Formula; Symmetry; Method; Volume per atom [Å^3/atom]
HgVO3; #2; HSE06+D3(BJ); 14.3
La2GeBr2; #12; MACE-MPA-0+D3(BJ) (machine-learned potential); 34.0